Calculated properties

DFT (PBE) gives NaCoO2 (sodium cobalt oxide) [C2/m, no. 12] an average nearest-neighbor distance at the 4-coordinate Co site of 1.886 Å.